Pt5Ge2 [C2/c]
functional: r2SCAN
volume: 16.2 Å³ per atom

AlFe₂ [I4₁/amd], (001) facet, 11.2 Å thick
functional: HSE06
density of states within about 0.2 eV of the Fermi level: 0.327 states/eV per atom
spin polarisation near the Fermi level: -13.88 %
largest spin moment on one atom: 2.972 μB

NbK₃O₂S₂ [Fmm2], (110) facet, 17.2 Å thick
functional: HISS
remark: doubtful: it includes the strain energy of another functional's geometry
surface energy: 0.28 J/m²

FePt2Ni6 [C2/m]
functional: SevenNet-0 (machine-learned potential)
remark: without LO-TO splitting
highest zone-center phonon: 252 cm⁻¹

Ag₂BeI₄ [I4̄2m], (101) facet, 16.7 Å thick
functional: r2SCAN+D4+SOC
remark: doubtful: it includes the strain energy of another functional's geometry
surface energy: 0.16 J/m²

TaZr₂HfN₄ [P3m1], neutral Zr vacancy (site 1 of 2), calculated in a cell of 32 atoms
functional: r2SCAN+SOC
density of states within about 0.4 eV of the Fermi level: 0.221 states/eV per atom

AlNiMoTa [F4̄3m], substitutional Re on the Mo site, x_Re = 12.5%
functional: PBEsol
remark: doubtful: the average over energy may be far from the value at the Fermi level itself, and can even change the other way
density of states within about 0.4 eV of the Fermi level: 0.621 states/eV per atom

ZrO2 [P42/nmc], Pd substituting for Zr, 1 in 16
functional: PET-MAD-S 1.6 (machine-learned potential)
substitution energy: 11.04 eV

MoVNb₂ [F4̄3m]
functional: r2SCAN
lattice constant a: 6.368 Å

GaTi₂Si₂ [C2/m]
functional: BEEF-vdW
volume: 15.2 Å³ per atom

Ti₂NbHf₂C₅ [R3̄m], neutral antisite Ti on the Nb sublattice, 40-atom simulation cell, with respect to the elemental phases
functional: r2SCAN
formation energy: -0.56 eV

ZnCu₇ [Fm3̄m], neutral C interstitial defect, copper-rich, 32 atoms/cell
functional: PBEsol
formation energy: 2.59 eV

AlMn₂O₆, thin (101̄0)-oriented layer, around 8 Å in thickness, indices relative to the ordered structure's axes, outermost Mn exchanged for Zn
functional: r2SCAN
remark: doubtful
work function: 6.58 eV

HgZnSTe [P-4m2]
functional: HSE06
remark: doubtful: it includes the strain energy of another functional's geometry
formation energy: -0.45 eV per atom

Zr2NiCu [P21/m], (100) surface, 9.9 Å film
functional: HSE06
calculated band gap: 0.00 eV

Cs2SrZn2Se4 [C2/m], (010) surface, 8.4 Å film
functional: r2SCAN
electron affinity: 2.29 eV

SiTe [P-3m1], sheet, 1 layer
functional: HSE03+SOC
ionization energy: 3.83 eV

ZnIr₂Sc₃ [P4/mmm], (110) facet, 9.0 Å thick
functional: HSE06
remark: doubtful: it includes the strain energy of another functional's geometry
surface energy: 1.74 J/m²

Nb4GaC3 [P63/mmc], P substituting for C (site 1 of 2), 16.7% P
functional: r2SCAN
density of states within about 0.4 eV of the Fermi level: 0.382 states/eV per atom

Al₈Ca₃Ba [Cm], substitutional Zn on the Al site (site 2 of 4), substituted fraction x = 1/24
functional: r2SCAN+SOC
density of states within about 0.4 eV of the Fermi level: 0.480 states/eV per atom

MgC₂ [C2/m]
functional: PET-OMat-S (machine-learned potential)
volume: 12.3 Å³ per atom

Au₄LaBa [P6/mmm]
functional: PBEsol
remark: without LO-TO splitting
highest zone-center phonon: 125 cm⁻¹

Al₅Ni₂Co₂Pt [Cm]
functional: MACE-MPA-0 (machine-learned potential)
volume: 12.4 Å³ per atom

RhLi₂O₂F [P3̄m1], neutral Rh vacancy, calculated in a cell of 54 atoms
functional: GAM
calculated widest gap near the Fermi level: 1.268 eV
calculated gap between filled and empty levels: 0.338 eV